compound & system & method & energy of formation [eV] \\
\hline
Chevrel-phase YMo6Se8 & neutral molybdenum vacancy, 30-atom cell, from the pure elements & PET-OMat-S (machine-learned potential) & 2.18 \\